Simulation summary

At the PBEsol (partly with r2SCAN force constants) + T-matrix and Boltzmann transport level, Sb_Al in AlN (neutral, 1e20 defects/cm³, averaged over directions) (remark: the same calculation in r2SCAN missed its lab check) shows a lattice thermal conductivity at 300 K (free paths limited by boundaries to 20 nm) of 26.1 W/(m K), a lattice thermal conductivity at 300 K (free paths limited by boundaries to 100 nm) of 49.5 W/(m K) and a lattice thermal conductivity at 300 K (free paths limited by boundaries to 1000 nm) of 68.7 W/(m K). At the transition-state theory on HSE06-D3(BJ)//r2SCAN+rVV10 level, the reaction aniline → NHPh* + H* (by N-H scission) on amorphous Al2O3 with 7.2 OH per nm² (1.11 nm² cell, gas at 10 Pa) (remark: r2SCAN+rVV10 missed its lab check on sticking probabilities; one patch of a glass that a learned potential made; other bonds change too; the product can fall back, so it assumes a further step that takes 1 s; the slab has a lower form; with estimated vibrations) shows a log10 of the net rate per site in s⁻¹, ignoring competing reactions (150 °C) of -8.0, a log10 of the net rate per site in s⁻¹, ignoring competing reactions (250 °C) of -7.1, a log10 of the net rate per site in s⁻¹, ignoring competing reactions (350 °C) of -8.2 and a log10 of the net rate per site in s⁻¹, ignoring competing reactions (450 °C) of -9.0. According to LAK ΔSCF on r2SCAN geometries, an O atom (neighbours Ga at 1.97 Å (which has 5 O), Zn at 2.06 Å (5 O), In at 2.11 Å (5 O), In at 2.24 Å (6 O); 2.59 Å from the defect) at an O vacancy (charge 0; the missing O was bonded to 3 In and 1 Zn; nearest metals In at 1.5 Å, Zn at 1.8 Å, In at 2.3 Å, In at 2.9 Å and Zn at 3.3 Å) in amorphous oxide with a metal composition of In:Ga:Zn = 5:1:6 (remark: not checked against measurements; a learned potential made the glass) has a core-level O 1s binding-energy shift (relative to its element's mean in the defect-free film) of 0.32 eV. According to HSE06 on r2SCAN geometries, a Zn atom (neighbours O at 1.95, 1.95 and 2.05 Å; nearest metal Ga at 2.64 Å; 4.6 Å from the defect) at an O vacancy holding one H (charge 0; as H on metal; the missing O was bonded to 2 Ga and 2 Zn; nearest metals Zn at 1.9 Å, Zn at 2.0 Å, Ga at 2.4 Å, Ga at 2.4 Å and Zn at 3.1 Å) in gallium zinc oxide (amorphous, 1 Ga per 1 Zn) (remark: a learned potential made the glass; this form is never the stable one in HSE06) has a net s spin on the atom (in its PAW sphere) of 0.046 electrons, a net p spin on the atom (in its PAW sphere) of 0.045 electrons and a net d spin on the atom (in its PAW sphere) of 0.010 electrons.